First-principles data

bare TiN(100) surface, reaction PhNMe2 → C8H10N* + H* (by C-H scission, on the surface's metal atoms; PhNMe2 = N,N-dimethylaniline), lateral cell area: 1.16 nm² by r2SCAN+rVV10 (remark: not checked against measurements) -> reaction energy (from the separated reactants to the adsorbed products, with the surface annealed) -0.55 eV
Ir/F/Si(100)-(2×1) (single Ir adatom, one F per dimer atom), reacted surface configurations included by DFT-PBEsol (remark: the same calculation in r2SCAN+rVV10 missed its lab check; an atom lies within the surface; it reacts with the surface, and a lower structure may well be missing) -> binding energy against the free atom (positive if bound) 7.09 eV
an O vacancy near the interface of amorphous Al2O3 on amorphous InGaZn4O7, 1.9 Å into the amorphous Al2O3 from interface 1, at a site bonded to 4 Al by DFT-HSE06 (remark: one site in one model; one charge is only metastable; not converged with the cell's size; a lower structure may be missing; this method missed its lab check) -> transition level above valence band of amorphous InGaZn4O7 (+2/0) 4.01 eV, transition level below conduction band of amorphous InGaZn4O7 (+2/0) -1.53 eV, transition level above valence band of amorphous Al2O3 (+2/0) 3.97 eV, transition level below conduction band of amorphous Al2O3 (+2/0) 1.47 eV
c-In2O3, aluminum-carbon pair (Al_In–C_O), lowest-energy configuration for each charge state by DFT-r2SCAN (remark: not checked against measurements) -> lowest principal value of the elastic dipole (positive if it expands the crystal) (charge +4, Fermi level at the valence band top) 10.4 eV, middle principal value of the elastic dipole (positive if it expands the crystal) (charge +4, Fermi level at the valence band top) 14.8 eV, highest principal value of the elastic dipole (positive if it expands the crystal) (charge +4, Fermi level at the valence band top) 24.2 eV
RhSi (Pnma), free-standing 0.32 nm thick (001) film, 4 atomic layers, both faces Si-terminated and cut 0.93 Å above the next Rh layer by DFT-r2SCAN (remark: not checked against measurements; the relaxation wasn't fully converged; magnetic here, unlike the bulk, perhaps spuriously) -> excess energy over the bulk crystal (0 K) 1.211 eV/atom, excess energy per nominal surface area (0 K) 2.26 J/m²
alpha-Al2O3 (R-3c), F on O's site next to N on O's site, charge 0 by DFT-r2SCAN -> Bader charge of Al (one atom 3.1 Å from the defect's centre) 2.49 e, Bader charge of O (one atom 3.2 Å from the defect's centre) -1.68 e, Bader charge of O (one atom 3.4 Å from the defect's centre) -1.67 e, Bader charge of O (one atom 3.5 Å from the defect's centre) -1.67 e, Bader charge of O (one atom 4.0 Å from the defect's centre) -1.67 e, Bader charge of O (one atom 4.7 Å from the defect's centre) -1.68 e
the gas-phase ion-pair formation e⁻ + TiCl3(NCO) → TiCl2(NCO)⁺ + Cl⁻ + e⁻ by r2SCAN-D4//ωB97X-D3(BJ) (remark: not checked against measurements) -> thermochemical threshold energy at 0 K 9.03 eV
reaction CH4* → CH3* + H* on Al/Ni-terminated NiAl(110) precovered with 8.5 CH3 per nm², simulation cell of 0.94 nm² in the surface plane by r2SCAN+rVV10//rev-vdW-DF2 (remark: not checked against measurements) -> reaction energy (each species adsorbed separately) 1.49 eV